Within DFT-LDA, a substitutional Sb impurity at the Ge site (Sb<sub>Ge</sub>) in Na<sub>2</sub>GeO<sub>3</sub> (sodium germanate) [No. 8] (1/6 substitution) is found to have a net μ<sub>spin</sub> per cell of 0.926 μ_B and a maximum spin magnetic moment on a single atom of 0.169 μ_B.
Within DFT (PBE), the (111) surface of Ag3Pd [Pm-3m] (7.1 Å film) is found to have a workfunction of 4.60 eV.
The (10-10) surface plane of Sc<sub>2</sub>GaN<sub>3</sub> [No. 164] (5.5 Å thick film) was studied in PET-OMAD-S (machine-learned potential), where its γ<sub>surf</sub> equals 2.12 J/m².
A neutral Li-on-Sn antisite (site 1 of 2) in LiAlSn2O6 [R3] (40-atom cell, from the pure elements) was studied in DFT (PBEsol), where its formation energy E<sub>f</sub> equals 5.78 eV.
Within PET-MAD-S 1.6 (machine-learned potential), the (110) surface plane of Li<sub>2</sub>SiO<sub>3</sub> (lithium metasilicate) [No. 36] (14.0 Å thick film) is found to have a γ<sub>surf</sub> of 1.11 J/m².
A substitutional Sb impurity at the Si site (Sb<sub>Si</sub>) in ordered Ge<sub>0.5</sub>Si<sub>0.5</sub>O<sub>2</sub> [No. 14] (1/6 substitution) was studied in DFT (PBEsol), where its cell length a equals 5.224 angstrom, its unit cell dimension b equals 4.378 angstrom, its c-axis lattice parameter equals 5.224 angstrom, its average distance from the dopant site to its 6 nearest neighbors equals 2.031 angstrom and its change in average atomic volume equals 5.647 %.
Within DFT (PBEsol), the (010) surface plane of ordered NiGe<sub>0.5</sub>Si<sub>0.5</sub> [No. 11] (6.7 Å thick film) is found to have an average DOS within approximately ±0.2 eV of the Fermi level of 0.426 states/eV per atom.
Sn<sub>2</sub>Si<sub>3</sub>CGe<sub>4</sub> [No. 8] was studied in PET-OMat-S (machine-learned potential), where its modulus of rigidity (Hill average) equals 37.64 GPa and its aggregate Young's modulus Y (VRH) equals 95.19 GPa.